DFT results

With DFT-PBEsol, we obtain for Zn$_2$Au [I4/mmm] (+0.75% uniaxial deformation along [110]) (remark: without LO-TO splitting) a highest-frequency Γ mode without LO–TO splitting of 178 cm-1.